Calculated properties

1. the reaction MoH(Cp)* → Mo(Cp)* + H* on Mo(321): harmonic transition-state theory on optB88-vdW//rev-vdW-DF2 (remark: the same calculation in rev-vdW-DF2 missed its lab check on barriers) log10 of the forward rate constant in s⁻¹ (200 °C) 12.0, log10 of the forward rate constant in s⁻¹ (300 °C) 12.2, log10 of the forward rate constant in s⁻¹ (400 °C) 12.4, log10 of the backward rate constant in s⁻¹ (300 °C, per site at unit coverages) 11.2
2. step TiBr2* + H* → TiBr* + HBr* on Al3Ti(110) with Al termination: harmonic transition-state theory on RPBE//rev-vdW-DF2 log10 of the forward rate constant in s⁻¹ (200 °C, per site at unit coverages) -5.7, log10 of the forward rate constant in s⁻¹ (300 °C, per site at unit coverages) -2.3, log10 of the forward rate constant in s⁻¹ (400 °C, per site at unit coverages) 0.1
3. SiF2N(CH3)2(ads) → N(CH3)2(ads) + SiF2(ads) on mixed-terminated (Ni/Si) NiSi(111): harmonic transition-state theory on RPBE//rev-vdW-DF2 log10 of the forward rate constant in s⁻¹ (200 °C) 4.7, log10 of the forward rate constant in s⁻¹ (300 °C) 6.2, log10 of the forward rate constant in s⁻¹ (400 °C) 7.3, log10 of the backward rate constant in s⁻¹ (300 °C, per site at unit coverages) 3.9
4. the reaction Pt(acac)2* → Pt(acac)* + acac* on Pt(111), acac: acetylacetonate: harmonic transition-state theory on optB88-vdW//rev-vdW-DF2 (remark: the same calculation in rev-vdW-DF2 missed its lab check on barriers; DFT didn't follow the whole path; the saddle is mainly another motion than the bond's breaking) log10 of the forward rate constant in s⁻¹ (200 °C) 4.0, log10 of the forward rate constant in s⁻¹ (300 °C) 5.9, log10 of the forward rate constant in s⁻¹ (400 °C) 7.3, log10 of the backward rate constant in s⁻¹ (300 °C, per site at unit coverages) 9.0, log10 of the reaction probability per collision from the gas (300 °C) 0.0
5. reaction Rh(acac)(CO)2* → Rh(acac)(CO)* + CO* on Al/Rh-terminated RhAl(110), acac: acetylacetonate: harmonic transition-state theory on optB88-vdW//rev-vdW-DF2 (remark: the same calculation in rev-vdW-DF2 missed its lab check on barriers) log10 of the forward rate constant in s⁻¹ (200 °C) 9.2, log10 of the forward rate constant in s⁻¹ (300 °C) 10.1, log10 of the forward rate constant in s⁻¹ (400 °C) 10.7, log10 of the backward rate constant in s⁻¹ (300 °C, per site at unit coverages) 2.2, log10 of the reaction probability per collision from the gas (300 °C) 0.0
6. CoSi(100) surface step SiN(CH3)2(a) → N(CH3)2(a) + Si(a) (Co/Si-terminated face): harmonic transition-state theory on r2SCAN+rVV10//rev-vdW-DF2 (remark: the same calculation in rev-vdW-DF2 missed its lab check on barriers; no saddle was found on the path; the slab's lower magnetic state isn't used) log10 of the forward rate constant in s⁻¹ (200 °C) 11.4, log10 of the forward rate constant in s⁻¹ (300 °C) 12.0, log10 of the forward rate constant in s⁻¹ (400 °C) 12.4, log10 of the backward rate constant in s⁻¹ (300 °C, per site at unit coverages) 9.7
7. *AlHBr2 → *AlBr2 + *H on the Al/Sc-terminated Al3Sc(111) facet: harmonic transition-state theory on RPBE//rev-vdW-DF2 log10 of the forward rate constant in s⁻¹ (200 °C) 12.6, log10 of the forward rate constant in s⁻¹ (300 °C) 12.5, log10 of the forward rate constant in s⁻¹ (400 °C) 12.5, log10 of the backward rate constant in s⁻¹ (300 °C, per site at unit coverages) 9.3, log10 of the reaction probability per collision from the gas (300 °C) 0.0
8. the reaction Ta(CH3O)2(NH)* → Ta(CH3O)2N* + H* on N-terminated ε-TaN(10-11): harmonic transition-state theory on optB88-vdW//rev-vdW-DF2 (remark: the same calculation in rev-vdW-DF2 missed its lab check on barriers) log10 of the forward rate constant in s⁻¹ (200 °C) 3.3, log10 of the forward rate constant in s⁻¹ (300 °C) 5.0, log10 of the forward rate constant in s⁻¹ (400 °C) 6.2, log10 of the backward rate constant in s⁻¹ (300 °C, per site at unit coverages) -2.0
9. the reaction cyclo[CH2CHCHCHCHCH]* → C6H6* + H* on W(110): harmonic transition-state theory on RPBE//rev-vdW-DF2 log10 of the forward rate constant in s⁻¹ (200 °C) 12.9, log10 of the forward rate constant in s⁻¹ (300 °C) 12.9, log10 of the forward rate constant in s⁻¹ (400 °C) 13.0, log10 of the backward rate constant in s⁻¹ (300 °C, per site at unit coverages) 4.4
10. H atom transfer from adsorbed CH2OH to the Al-terminated Al3Ta(110) surface, leaving CHOH*: harmonic transition-state theory on RPBE//rev-vdW-DF2 log10 of the forward rate constant in s⁻¹ (200 °C) -4.8, log10 of the forward rate constant in s⁻¹ (300 °C) -1.8, log10 of the forward rate constant in s⁻¹ (400 °C) 0.4, log10 of the backward rate constant in s⁻¹ (300 °C, per site at unit coverages) 8.6
11. elementary step CHC* + * → C2* + H* on Ru(0001): harmonic transition-state theory on RPBE//rev-vdW-DF2 log10 of the forward rate constant in s⁻¹ (200 °C) 0.0, log10 of the forward rate constant in s⁻¹ (300 °C) 2.4, log10 of the forward rate constant in s⁻¹ (400 °C) 4.0, log10 of the backward rate constant in s⁻¹ (300 °C, per site at unit coverages) 6.3
12. splitting of chemisorbed SiBr2I into adsorbed SiBrI and a bromine adatom on Si-terminated WSi2(112) with the tetragonal structure: harmonic transition-state theory on optB88-vdW//rev-vdW-DF2 (remark: the same calculation in rev-vdW-DF2 missed its lab check on barriers; the saddle is mainly another motion than the bond's breaking) log10 of the forward rate constant in s⁻¹ (200 °C) 10.2, log10 of the forward rate constant in s⁻¹ (300 °C) 10.5, log10 of the forward rate constant in s⁻¹ (400 °C) 10.8, log10 of the backward rate constant in s⁻¹ (300 °C, per site at unit coverages) 6.5
13. elementary reaction Ir(acac)3(ads) + O(ads) → Ir(CH3C(O)CC(CH3)O)(acac)2(ads) + OH(ads) on the Ir(111) surface, acac: acetylacetonate: harmonic transition-state theory on optB88-vdW//rev-vdW-DF2 (remark: the same calculation in rev-vdW-DF2 missed its lab check on barriers; the barrier may be far too high, as the path may not begin at the reactant's lowest pose) log10 of the forward rate constant in s⁻¹ (200 °C, per site at unit coverages) 0.1, log10 of the forward rate constant in s⁻¹ (300 °C, per site at unit coverages) 2.5, log10 of the forward rate constant in s⁻¹ (400 °C, per site at unit coverages) 4.2, log10 of the backward rate constant in s⁻¹ (300 °C, per site at unit coverages) -3.5
14. reaction NiCp(NO)* → Ni(cyclo[CCHCHCHCH])(NO)* + H* on Ni(111): harmonic transition-state theory on RPBE//rev-vdW-DF2 log10 of the forward rate constant in s⁻¹ (200 °C) 2.7, log10 of the forward rate constant in s⁻¹ (300 °C) 4.4, log10 of the forward rate constant in s⁻¹ (400 °C) 5.7, log10 of the reaction probability per collision from the gas (300 °C) -8.2
15. reaction Rh(acac)(cod)* + O* → Rh(CH3C(O)CHC(CH2)O)(cod)* + OH* on Rh(111), acac: acetylacetonate, cod: 1,5-cyclooctadiene: harmonic transition-state theory on RPBE//rev-vdW-DF2 log10 of the forward rate constant in s⁻¹ (200 °C, per site at unit coverages) 3.0, log10 of the forward rate constant in s⁻¹ (300 °C, per site at unit coverages) 4.7, log10 of the forward rate constant in s⁻¹ (400 °C, per site at unit coverages) 5.9, log10 of the backward rate constant in s⁻¹ (300 °C, per site at unit coverages) 5.4
16. the reaction Ru(tmm)* → Ru* + tmm* on Ru/Si-terminated CsCl-type RuSi(110), tmm: trimethylenemethane: harmonic transition-state theory on optB88-vdW//rev-vdW-DF2 (remark: the same calculation in rev-vdW-DF2 missed its lab check on barriers) log10 of the forward rate constant in s⁻¹ (200 °C) -5.5, log10 of the forward rate constant in s⁻¹ (300 °C) -2.3, log10 of the forward rate constant in s⁻¹ (400 °C) -0.1, log10 of the backward rate constant in s⁻¹ (300 °C, per site at unit coverages) 4.4